First-principles data

Co4Zn (space group I4/m) was studied in MACE-MPA-0 (machine-learned potential), where its softest optical mode frequency at q = 0 (negative if unstable) equals 141.6 1/cm.
The (100) facet of MgSc2Sn2 (space group P4/mbm) (3.7 Å film) was studied in HSE06, where its computed electronic band gap equals 0.0 eV.
The (001) facet of Zr2InN (space group Cmcm) (9.2 Å film) was studied in r2SCAN+SOC (remark: doubtful: it includes the strain energy of another functional's geometry), where its surface energy σ equals 1.3 J/m².
The (010) facet of ScSeS (space group P-1) (9.6 Å film) was studied in HSE06, where its conduction band minimum below the vacuum level equals 3.7 eV.
RbNaS (space group P4/nmm) was studied in WC, where its computed minimum direct band gap equals 2.346 eV.
IrCoNiAl3 (space group P3m1) was studied in LDA, where its D(E) averaged from about 0.4 eV below to about 0.4 eV above E_F equals 0.568 states/eV per atom and its maximum site-projected spin moment equals 0.000 μB.
NbMoSn2S8 (space group Pmm2) was studied in HISS, where its D(E) averaged from about 0.4 eV below to about 0.4 eV above E_F equals 0.251 states/eV per atom.
Within HSE06, Zr substituting for Ca in Ca2RhAgN (space group P4/mmm) (1 in 12) is found to have a D(E) averaged from about 0.4 eV below to about 0.4 eV above E_F of 0.316 states/eV per atom.
Within HSE06+D3(BJ), Zr2TiS4Se2 (space group Cm) (remark: doubtful: it includes the strain energy of another functional's geometry) is found to have an E_f of -1.6 eV per atom.
Within vdW-DF3-opt1, the (100) facet of LiZnPO4 (space group I-4) (7.1 Å film) (remark: doubtful: it includes the strain energy of another functional's geometry) is found to have a surface energy σ of 0.8 J/m².
Within r2SCAN+rVV10, TaMoNiAl (space group F-43m) is found to have an E_f of -0.2 eV per atom.
Within HSE06, Bi_{Nb} in NbSi4C5 (space group P3m1) (1 in 7) is found to have a ΔE_sub of 3.6 eV.